DFT results

When a Ga atom (bonded to 4 O at 1.82 to 1.87 Å) (the higher in coupling of 2 such) in amorphous In-Ga oxide (In:Ga = 1:2) (defect-free, quenched sample 2) is calculated with r²SCAN (remark: such values missed their lab check; a learned potential made the glass), the C_Q(⁷¹Ga) is 12.7 MHz and the electric field gradient asymmetry parameter is 0.33.
We ran ωB97M-V/C-PCM//B3LYP-D4 on H2O2 oxidation of the Si–H bond of the Si model cluster SiH2(SiH3)–H in water (oxidation by a one-step mechanism, 1 mol dm⁻³ etchant, 3 explicit water molecules added) (remark: this method missed its lab check; the change with temperature is unreliable) and found that its log10(k_Eyring/s⁻¹) per bond at 80 °C with 1 mol/L etchant is -10.4.
We ran transition-state theory on rev-vdW-DF2//r2SCAN+rVV10 on bis(ethylcyclopentadienyl)ruthenium adsorbed on a full inhibitor layer of ethanol (bound by EtOH + OH* → C2H5O* + H2O; 4.1 per nm²) on amorphous TiO2 with 4.1×10¹⁴ OH/cm² (A = 1.46 nm² per cell) (remark: not checked against measurements; one patch of a glass that a learned potential made; with estimated vibrations) and found that its Arrhenius activation energy of molecular desorption at 250 °C is 0.55 eV, its common logarithm of k_des in s⁻¹ for the molecularly adsorbed species leaving intact at 150 °C is 11.6 and its common logarithm of k_des in s⁻¹ for the molecularly adsorbed species leaving intact at 250 °C is 12.9.
When h-BN-like Al0.83Sc0.17N with 4.17% In substitution on the cation sublattice, layers constrained to be planar (stress-free, Al38Sc8In2N48 SQS supercell, one configuration) is calculated with GGA-PBEsol (remark: not checked against measurements), the E − E_wz is 137.9 meV per formula unit.
We ran RPBE//rev-vdW-DF2 on IrF5 adsorbed on Ir(111) (remark: the same calculation in rev-vdW-DF2 missed its lab check on binding energies) and found that its ΔG_ads (harmonic approximation, 200 °C, 10 Pa) is -0.69 eV, its ΔG_ads (harmonic approximation, 300 °C, 10 Pa) is -0.40 eV and its ΔG_ads (harmonic approximation, 400 °C, 10 Pa) is -0.11 eV.
We ran collision-limit rate theory on PBE0-D3(BJ)//ωB97X-D3(BJ) on the metathesis reaction HfF4 + TiCl4 → HfClF3 + TiCl3F in the gas phase (remark: not checked against measurements; no saddle was found, and the real rate may be far lower) and found that its common logarithm of an upper bound on the second-order rate coefficient in cm³ molecule⁻¹ s⁻¹ at 100 °C in the infinite-pressure limit is -9.7, its common logarithm of an upper bound on the second-order rate coefficient in cm³ molecule⁻¹ s⁻¹ at 200 °C in the infinite-pressure limit is -9.6, its common logarithm of an upper bound on the second-order rate coefficient in cm³ molecule⁻¹ s⁻¹ at 300 °C in the infinite-pressure limit is -9.6 and its common logarithm of an upper bound on the second-order rate coefficient in cm³ molecule⁻¹ s⁻¹ at 400 °C in the infinite-pressure limit is -9.6.
We ran LAK on r2SCAN geometries on an H atom (of a hydroxyl; nearest O at 0.966 and 2.38 Å; its O has In at 2.16 Å (which has 6 O), Zn at 2.16 Å (5 O), Zn at 2.18 Å (5 O)) at interstitial H (charge +1; as a hydroxyl; nearest metals Zn at 2.6 Å, Zn at 2.6 Å, In at 2.6 Å, Zn at 2.8 Å and Zn at 2.8 Å) in a-InGaZnO (In:Ga:Zn = 5:1:6) (remark: such values missed their lab check, which had only other elements; a learned potential made the glass; includes a lasting rearrangement of the glass) and found that its ²H quadrupole coupling constant C_Q is 0.303 MHz and its electric field gradient asymmetry parameter is 0.04.
We ran r2SCAN+rVV10 on a hexagonal wurtzite GaN(0001) slab between the Hf-terminated (111) surfaces of two HfN electrodes shorted together (slab spanning 8 cation planes, NaCl-structure HfN constrained to the film's in-plane lattice, one domain) (remark: not checked against measurements) and found that its average out-of-plane polar cation–anion displacement in the bulk is 0.64 angstrom.